Simulation summary

AgMnPO5 [P-1] was studied in hybrid DFT (HSE06), where its calculated band gap equals 1.10 eV.
Within HSEsol+SOC, Ba2Pt3HgSn4 [P-4m2] is found to have a calculated band gap of 0.00 eV.